At the RPBE//rev-vdW-DF2 level, the reaction RuO(MeCp)* → RuO* + (MeCp)* on Ru(0001) (remark: this method puts whole depositions too far uphill) shows a reaction energy (each species adsorbed separately) of 0.26 eV.
At the r²SCAN+rVV10//rev-vdW-DF2 level, the reaction BHN(CH3)2* → N(CH3)2* + BH* on Mo(111) (remark: not checked against measurements) shows a reaction energy (each species adsorbed separately) of -0.01 eV.
At the rev-vdW-DF2//r²SCAN+rVV10 level, the reaction O-H* + Ge2H6 → O-GeH3* + GeH4 on dehydrated amorphous SiO₂ with 1.4 free OH groups per nm² and strained, exposed Si atoms (1.45 nm² periodic slab model) (remark: not checked against measurements; one patch of a glass that a learned potential made; the slab has a lower form) shows a reaction energy (from the separated reactants to the adsorbed products) of -0.26 eV, a reaction energy (from the separated reactants to the separated products) of -0.03 eV and a desorption energy of the gaseous product of 0.23 eV.